Simulation summary

We ran ωB97X-D3(BJ) on gaseous SnCl(OEt)⁻ (doublet, anion of: chloro(ethoxo)tin) and found that its tin–chlorine distance is 2.516 Å, its tin–oxygen distance is 2.053 Å and its ∠Cl–Sn–O is 95 deg.
We ran PBE0-D3(BJ) on gaseous SnCl2(py) (py: pyridine) and found that its coordination bond length Sn-Cl, central atom to ligand is 2.413 Å, its coordination bond length Sn-N, central atom to ligand is 2.356 Å, its intrinsic atomic orbital charge on the central Sn is 0.69 e and its Bader charge of the central Sn atom is 1.20 e.
When gaseous SnCl2(CO) (name: carbonyldichlorotin) is calculated with ωB97X-D3(BJ), the r(Sn-Cl) (center to ligand) is 2.367 Å, the tin–carbon distance is 2.861 Å, the ∠C–Sn–Cl is 81 deg and the Cl-Sn-Cl bond angle is 98 deg.
We ran ωB97X-D3(BJ) on the gas-phase ligand-exchange reaction SnCl$_2$ + Al(CH$_3$)$_3$ → Sn(CH$_3$)Cl + Al(CH$_3$)$_2$Cl and found that its bond length r(Sn–Cl) (reactant 1, reacting bond) is 2.35 Å, its Mayer bond order of the first reactant's reacting tin–chlorine bond is 1.01, its q(Sn) (Hirshfeld, reactant 1) is 0.49 e, its r(Al-C) for the reacting bond of reactant 2 is 1.96 Å, its Al–C Mayer bond order in the second reactant (reacting bond) is 1.05 and its charge on the aluminum centre in the second reactant by Hirshfeld partitioning is 0.59 e.